[PBEsol+DMFT] fluorite-type CoSi2: largest local d moment surviving at long times in the paramagnet = 0.056 μ_B, largest unscreened (instantaneous) d-shell local moment = 1.274 μ_B, quasiparticle mass renormalization = 1.109
[PBEsol+DMFT] rhombohedral InRhTe2 (R-3m): largest local d moment surviving at long times in the paramagnet = 0.000 μ_B, largest unscreened (instantaneous) d-shell local moment = 1.109 μ_B, quasiparticle mass renormalization = 1.014
[PBEsol+DMFT] AuNiIn (F-43m): largest local d moment surviving at long times in the paramagnet = 0.314 μ_B, largest unscreened (instantaneous) d-shell local moment = 1.008 μ_B, quasiparticle mass renormalization = 1.952
[PBEsol+DMFT] rhombohedral NiTe (R-3m), +2% uniaxial strain along [1-100], other dimensions held: largest local d moment surviving at long times in the paramagnet = 0.073 μ_B, largest unscreened (instantaneous) d-shell local moment = 1.011 μ_B, quasiparticle mass renormalization = 1.333
[PBEsol+DMFT] orthorhombic Ti2NbAl5 (Pmmm): largest local d moment surviving at long times in the paramagnet = 0.112 μ_B, largest unscreened (instantaneous) d-shell local moment = 1.727 μ_B, quasiparticle mass renormalization = 1.126
[PBEsol+DMFT] trigonal ZrHfMo (P3m1): largest local d moment surviving at long times in the paramagnet = 0.085 μ_B, largest unscreened (instantaneous) d-shell local moment = 1.756 μ_B, quasiparticle mass renormalization = 1.046
[PBEsol+DMFT] tetragonal IrPtNi2Ge2 (P4mm): largest local d moment surviving at long times in the paramagnet = 0.070 μ_B, largest unscreened (instantaneous) d-shell local moment = 0.976 μ_B, quasiparticle mass renormalization = 1.213
[PBEsol+DMFT] tetragonal V2Pt3Zn (P4/mmm): largest local d moment surviving at long times in the paramagnet = 0.405 μ_B, largest unscreened (instantaneous) d-shell local moment = 1.954 μ_B, quasiparticle mass renormalization = 1.369
[PBEsol+DMFT] cubic RuRhP (F-43m): largest local d moment surviving at long times in the paramagnet = 0.174 μ_B, largest unscreened (instantaneous) d-shell local moment = 1.491 μ_B, quasiparticle mass renormalization = 1.180
[PBEsol+DMFT] Pt7Ni2 (P-31m), +2.4% biaxial strain in the (11-20) plane, other dimensions held: largest local d moment surviving at long times in the paramagnet = 0.633 μ_B, largest unscreened (instantaneous) d-shell local moment = 1.071 μ_B, quasiparticle mass renormalization = 1.586
[PBEsol+DMFT] Y2Ni2Sn (Immm): largest local d moment surviving at long times in the paramagnet = 0.051 μ_B, largest unscreened (instantaneous) d-shell local moment = 0.987 μ_B, quasiparticle mass renormalization = 1.122
[PBEsol+DMFT] tetragonal Cr2FeCoAl8 (I4/mmm) (remark: not the ground state): largest local d moment surviving at long times in the paramagnet = 1.779 μ_B, largest unscreened (instantaneous) d-shell local moment = 2.548 μ_B
[PBEsol+DMFT] B2 CoFe (Pm-3m): largest local d moment surviving at long times in the paramagnet = 2.414 μ_B, largest unscreened (instantaneous) d-shell local moment = 2.680 μ_B
[PBEsol+DMFT] hexagonal Ti3Pt2CoAl3 (P-62m): largest local d moment surviving at long times in the paramagnet = 0.336 μ_B, largest unscreened (instantaneous) d-shell local moment = 1.592 μ_B, quasiparticle mass renormalization = 1.292
[PBEsol+DMFT] orthorhombic V2NbCN2 (Imm2): largest local d moment surviving at long times in the paramagnet = 0.101 μ_B, largest unscreened (instantaneous) d-shell local moment = 1.712 μ_B, quasiparticle mass renormalization = 1.193
[PBEsol+DMFT] tetragonal HfTiTa2Ge2 (P4mm): largest local d moment surviving at long times in the paramagnet = 0.128 μ_B, largest unscreened (instantaneous) d-shell local moment = 1.626 μ_B, quasiparticle mass renormalization = 1.076
[PBEsol+DMFT] VZn3 (Cmcm): largest local d moment surviving at long times in the paramagnet = 1.123 μ_B, largest unscreened (instantaneous) d-shell local moment = 2.268 μ_B, quasiparticle mass renormalization = 2.174
[PBEsol+DMFT] tetragonal TiTa7 (P4/mmm): largest local d moment surviving at long times in the paramagnet = 0.289 μ_B, largest unscreened (instantaneous) d-shell local moment = 1.630 μ_B, quasiparticle mass renormalization = 1.052
[PBEsol+DMFT] CsCl-type FeSi, at 9 GPa: largest local d moment surviving at long times in the paramagnet = 0.085 μ_B, largest unscreened (instantaneous) d-shell local moment = 1.535 μ_B, quasiparticle mass renormalization = 1.286
[PBEsol+DMFT] tetragonal RhAu (P4/mmm): largest local d moment surviving at long times in the paramagnet = 0.335 μ_B, largest unscreened (instantaneous) d-shell local moment = 1.286 μ_B, quasiparticle mass renormalization = 1.384
[PBEsol+DMFT] tetragonal HfNb2Mo (P4/mmm), +4.5% shear strain between [001] and [100]: largest local d moment surviving at long times in the paramagnet = 0.103 μ_B, largest unscreened (instantaneous) d-shell local moment = 1.744 μ_B, quasiparticle mass renormalization = 1.081
[PBEsol+DMFT] C49 TiSi2 (Cmcm), -1% biaxial strain in the (100) plane: largest local d moment surviving at long times in the paramagnet = 0.043 μ_B, largest unscreened (instantaneous) d-shell local moment = 1.634 μ_B, quasiparticle mass renormalization = 1.095
[PBEsol+DMFT] Cr3WSb8 (P422), -1.2% biaxial strain in the (110) plane: largest local d moment surviving at long times in the paramagnet = 3.887 μ_B, largest unscreened (instantaneous) d-shell local moment = 4.053 μ_B
[PBEsol+DMFT] tetragonal Ir2NiGa (P4/mmm): largest local d moment surviving at long times in the paramagnet = 0.167 μ_B, largest unscreened (instantaneous) d-shell local moment = 1.067 μ_B, quasiparticle mass renormalization = 1.233